First-principles data

## orthorhombic CdSnSCl2 in Cmcm, Se at the Cl position, 1 out of 12
DFT (LDA) results
remark: doubtful: it includes the strain energy of another functional's geometry
substitution energy: 2.17 eV

## monoclinic Rh3Cu7 in C2/m
DFT-HSE06 results
calculated bandgap energy: 0.00 eV

## triclinic Au3Ag7 in P-1, In at the Au position (next to 10 Ag and 2 Au), 1 out of 9
DFT-HSE06 results
remark: doubtful
substitution energy: -0.14 eV

## CuAsO2, neutral O vacancy in a sheet, 32-atom cell
DFT-r2SCAN results
remark: doubtful
ionization potential: 4.56 eV

## tetragonal SrZrPt2 in P4/mmm
DFT-HSE06 results
calculated bandgap energy: 0.00 eV

## hexagonal CsGdS2 in P63/mmc, Bi at the S position, 1 out of 16
DFT-HSE06 results
remark: doubtful
calculated largest spacing between adjacent energy levels near the Fermi level: 0.885 eV
total magnetic moment per cell: 55 μB

## cubic BeHg3S4 in P-43m
DFT-HSE06 results
strong-absorption edge at α = 10 × 10⁴ cm⁻¹: 2.687 eV
optical reflectance for 589 nm light: 23.95 %
RI at 589 nm: 2.879
589 nm extinction coefficient: 0.312
RI at 193 nm: 2.697
193 nm extinction coefficient: 1.364

## BaSrHfS4 in Cmmm
r²SCAN+SOC results
remark: doubtful: it includes the strain energy of another functional's geometry
ΔHf: -2.19 eV/atom

## Cu2SiTe3 in Cm, neutral Cu-on-Si antisite, 30-atom cell, from the pure elements
DFT-HSE06 results
remark: doubtful: it includes the strain energy of another functional's geometry
E_f: 0.62 eV

## YbPt3 in Pm-3m, (111) surface, 9.3 Å film
PET-OMat-S (machine-learned potential) results
γ_surf: 1.45 J/m2

## TlCuBiCl6 in C2
PET-OMat-S (machine-learned potential) results
ΔHf: -1.02 eV/atom

## Al6P2As3Sb in P3m1, neutral Al vacancy (site 5 of 6), 48-atom cell, from the pure elements
MS2 results
remark: doubtful: it includes the strain energy of another functional's geometry
E_f: 3.79 eV